First-principles data

Calculations on the (11-20) surface of BaPdP (P-6m2) (10.4 Å film) with sX-LDA yield a work function of 3.25 eV.

With DFT-PBEsol, we obtain for the (110) facet of tetragonal Ti₅MnRh₄ (P4/mmm, #123) (4.2 Å thick) a work function of 4.30 eV.

With DFT-r2SCAN, we obtain for the (101) facet of tetragonal MgSc₃Ni₂ (P4/mmm, #123) (9.1 Å thick) a work function of 3.65 eV.

Calculations on a (001)-oriented slab of Sc₄TiSb₅ (~14 Å thick ({100} of the parent cubic lattice), outermost Sc replaced by La) with DFT-PBEsol yield a work function of 4.44 eV.